We ran r2SCAN on Eu5(BO3)3Cl [C222_1] and found that its average QTAIM charge of Eu is 1.61 e, its average QTAIM charge of B is 2.39 e, its average QTAIM charge of O is -1.60 e and its average QTAIM charge of Cl is -0.83 e.
When ScMgGa3 [Cmcm] is calculated with r2SCAN, the average QTAIM charge of Sc is 1.42 e, the average QTAIM charge of Mg is 1.54 e and the average QTAIM charge of Ga is -0.99 e.
When Y2AuSe [Cmcm] is calculated with r2SCAN, the average QTAIM charge of Y is 1.75 e, the average QTAIM charge of Au is -1.90 e and the average QTAIM charge of Se is -1.60 e.
When kotoite-type magnesium orthoborate is calculated with r2SCAN, the average QTAIM charge of Mg is 1.77 e, the average QTAIM charge of B is 2.41 e and the average QTAIM charge of O is -1.69 e.
We ran r2SCAN on Ta3Rh4Pd [Pmma] and found that its average QTAIM charge of Ta is 1.24 e, its average QTAIM charge of Rh is -0.81 e and its average QTAIM charge of Pd is -0.48 e.
We ran r2SCAN on MgPtAg2 [P4/mmm] and found that its average QTAIM charge of Mg is 1.61 e, its average QTAIM charge of Pt is -1.14 e and its average QTAIM charge of Ag is -0.24 e.
When Rb3Cr(O2)4 [I-42m] is calculated with r2SCAN, the average QTAIM charge of Rb is 0.89 e, the average QTAIM charge of Cr is 2.05 e and the average QTAIM charge of O is -0.59 e.
We ran r2SCAN on RhAg8 [I4/mmm] and found that its average QTAIM charge of Rh is -0.24 e and its average QTAIM charge of Ag is 0.03 e.
When LaHfCo6B4 [Pmmm] is calculated with r2SCAN, the average QTAIM charge of La is 1.28 e, the average QTAIM charge of Hf is 1.72 e, the average QTAIM charge of Co is -0.17 e and the average QTAIM charge of B is -0.49 e.
When BaMg2 [Fd-3m] is calculated with r2SCAN, the average QTAIM charge of Ba is 0.94 e and the average QTAIM charge of Mg is -0.47 e.
We ran r2SCAN on NiRuP [F-43m] and found that its average QTAIM charge of Ni is 0.19 e, its average QTAIM charge of Ru is 0.02 e and its average QTAIM charge of P is -0.21 e.
When TaPd6In [P4/mmm] is calculated with r2SCAN, the average QTAIM charge of Ta is 1.65 e, the average QTAIM charge of Pd is -0.41 e and the average QTAIM charge of In is 0.79 e.
When sodium bromite [P2_1/c] is calculated with r2SCAN, the average QTAIM charge of Na is 0.89 e, the average QTAIM charge of Br is 1.08 e and the average QTAIM charge of O is -0.99 e.
We ran r²SCAN+rVV10 on La2C [R-3m] and found that its average QTAIM charge of La is 0.98 e and its average QTAIM charge of C is -1.96 e.
When Zr8Pt3Ag [P4/mmm] is calculated with r2SCAN, the average QTAIM charge of Pt is -1.85 e and the average QTAIM charge of Ag is -1.20 e.
When Tl3Ce2NpS6 [C2/m] is calculated with r²SCAN+rVV10, the average QTAIM charge of Tl is 0.59 e, the average QTAIM charge of Ce is 1.85 e, the average QTAIM charge of Np is 1.89 e and the average QTAIM charge of S is -1.23 e.